First-principles data

Compound	Case	Method	Distance from the Pd atom to its nearest neighbour, S (charge +1) [Å]	Distance from the Pd atom to its nearest neighbour, S (charge 0) [Å]
CdI2-type hafnium disulfide	interstitial Pd atom	r2SCAN+rVV10	2.51	2.36